Computed values

When α-Si₂U is calculated with DFT-PBEsol, the m_spin(U) is 1.43 Bohr magnetons.

When O₂U in Fm3̄m, No. 225 is calculated with r2SCAN+D4, the m_spin(U) is 1.66 Bohr magnetons. Measurements on O2U (Fm-3m) find an ordered moment of 1.74 μB (fluorite, for U).

We ran r2SCANh on Si₃U in Pm3̄m, No. 221 and found that its m_spin(U) is 1.41 Bohr magnetons.